Ga2AlNAs2 [Imm2] was studied in PET-OMat-S (machine-learned potential), where its wavenumber of the lowest-lying optical phonon at the Brillouin zone centre (negative if imaginary) equals 70.77 cm^-1.

ScHgGe [F-43m] was studied in DFT-PBE, where its wavenumber of the lowest-lying optical phonon at the Brillouin zone centre (negative if imaginary) equals 122.5 cm^-1.

Within PET-OMAD-S (machine-learned potential), Ta<sub>5</sub>WN<sub>6</sub> [Cm] is found to have a wavenumber of the lowest-lying optical phonon at the Brillouin zone centre (negative if imaginary) of 153.6 cm^-1.

Within DFT-PBEsol, a two-dimensional structure of ordered GeS<sub>0.5</sub>Se<sub>0.5</sub> (biaxial in-plane strain ε = +1%) is found to have a wavenumber of the lowest-lying optical phonon at the Brillouin zone centre (negative if imaginary) of 74.53 cm^-1.

Within DFT (LDA), beta-Zr<sub>2</sub>N<sub>2</sub>S (+3% axial strain in the [1-100] direction) is found to have a wavenumber of the lowest-lying optical phonon at the Brillouin zone centre (negative if imaginary) of 70.53 cm^-1, a relative permittivity ε<sub>r</sub> (electronic contribution, averaged over directions) of 9.806 and a directionally averaged long-wavelength refractive index of 3.131.

Within MACE-MPA-0 (machine-learned potential), Ba<sub>2</sub>TaSnO<sub>6</sub> [P4/mmm] is found to have a wavenumber of the lowest-lying optical phonon at the Brillouin zone centre (negative if imaginary) of -57.71 cm^-1.

Mn6TaPtN2 [P4/mmm] was studied in PET-OMat-S (machine-learned potential), where its wavenumber of the lowest-lying optical phonon at the Brillouin zone centre (negative if imaginary) equals 85.70 cm^-1.

Within MACE-MPA-0 (machine-learned potential), BaGa5 [P6/mmm] is found to have a wavenumber of the lowest-lying optical phonon at the Brillouin zone centre (negative if imaginary) of 38.13 cm^-1.